At the r2SCAN meta-GGA level, NaZnSi3 (I4mm) shows a density of 3.22 g/cm³, a cohesive energy of 3.21 eV/atom and a states at Fermi level of 0.18 per eV per atom.

According to r2SCAN meta-GGA, La2CuBr (R-3m) has a density of 5.90 g/cm³, an energy above competing phases of 44 meV/atom, a cohesive energy of 4.11 eV/atom and a states at Fermi level of 0.88 per eV per atom.

At the r2SCAN meta-GGA level, Mo2IrB2 (Pnnm) (NSP calculation) shows a density of 12.04 g/cm³, a cohesive energy of 6.58 eV/atom and a states at Fermi level of 0.47 per eV per atom.

According to r2SCAN+rVV10, Sb3C16F9 (P3) has a density of 3.23 g/cm³, an energy above competing phases of 90 meV/atom and a cohesive energy of 5.98 eV/atom.

At the r2SCAN+D4 level, imiterite (Ag2HgS2) shows a density of 7.83 g/cm³ and an energy above competing phases of 0 meV/atom. Experiment gives Ag2HgS2 (P21/c) a density of 7.85 g/cm³ (imiterite).

According to r2SCAN+rVV10, LiMnS2 (I41/amd) has a density of 3.27 g/cm³ and a cohesive energy of 3.97 eV/atom.

At the r2SCAN+rVV10 level, NaSrAs (P-62m) shows a density of 3.85 g/cm³, an energy above competing phases of -78 meV/atom and a cohesive energy of 3.12 eV/atom.

According to r2SCAN meta-GGA, ThNi2Si (Cmcm) has a density of 9.43 g/cm³, an energy above competing phases of 28 meV/atom, a cohesive energy of 5.67 eV/atom and a states at Fermi level of 0.77 per eV per atom.